Calculated properties

| crystal | symmetry | system | theory | remark | result |
|---|---|---|---|---|---|
| fluorinated α-Al2O3(0001), with 15.3 bridging F per nm², after adsorbing 0.7 HF per nm² | - | reaction HF(g) → HF(surface, split or whole), 1.37 nm² cell | r²SCAN+rVV10 | not checked against measurements | avg. reaction energy, zero to current coverage -0.16 eV |
| SrCdGe | Pnma | geometry optimized at the r²SCAN level, axis convention b < a < c | PBEsol + Boltzmann transport with a constant mean free path | the same calculation in r2SCAN missed its lab check; the mean Hall coefficient's sign depends on the scattering that is assumed | apparent Hall density at T = 295 K based on the magnitude of the average RH 0.617 ×10²² cm⁻³; carrier Hall mobility normalised to a mean free path of 1 nm at 295 K 1.27 cm2/V·s |